Calculations on Cu5ZnAl2 [Cmmm] with rMS-RPBEl (remark: doubtful: it includes the strain energy of another functional's geometry) yield a formation energy from the elements of -0.21 eV per atom. With SevenNet-0 (machine-learned potential), we obtain for Ba2MgTe2F2 [P-4m2] a formation energy from the elements of -2.46 eV per atom. Calculations on EuAgSeF [P4/nmm] with r2SCAN yield a formation energy from the elements of -2.22 eV per atom. With PBEsol, we obtain for Na2NiSnTe4 [I-4] a formation energy from the elements of -0.36 eV per atom. Calculations on AgRhCo4Al6 [I4/mmm] with r2SCAN yield a formation energy from the elements of -0.52 eV per atom. Calculations on AgAlSiSe4 [I-4] with r2SCAN yield a formation energy from the elements of -0.64 eV per atom. Calculations on In2GaAs2P [Cm] with r2SCAN yield a formation energy from the elements of -0.41 eV per atom. Calculations on FeCoNi [I4mm] with PBEsol yield a formation energy from the elements of 0.01 eV per atom. Calculations on Cs2PbCl2At2 [I4/mmm] with r2SCAN yield a formation energy from the elements of -1.70 eV per atom. Calculations on Ag2CdI4 [P-42m] with rSCAN (remark: doubtful: it includes the strain energy of another functional's geometry) yield a formation energy from the elements of -0.61 eV per atom. With TPSS, we obtain for KBiZr2O6 [P4mm] (remark: doubtful: it includes the strain energy of another functional's geometry) a formation energy from the elements of -2.64 eV per atom. With PBEsol, we obtain for half-Heusler HfPtGe [F-43m] a formation energy from the elements of -1.00 eV per atom. Calculations on CoNi3F4Br4 [Cm] with r2SCAN (remark: not the ground state; doubtful: it includes the strain energy of another functional's geometry) yield a formation energy from the elements of -1.45 eV per atom. With r2SCAN, we obtain for Sr2PtZnN [P4/mmm] a formation energy from the elements of -0.51 eV per atom. Calculations on BaSi2 [P63/mmc] with PBEsol yield a formation energy from the elements of -0.44 eV per atom. Experiment gives BaSi2 (Pnma) a formation enthalpy of -36.6 kcal/mol, or -0.529 eV/atom (298 K). Calculations on WMoRu [P4/nmm] with MS-B86bl (remark: doubtful: it includes the strain energy of another functional's geometry) yield a formation energy from the elements of 0.12 eV per atom.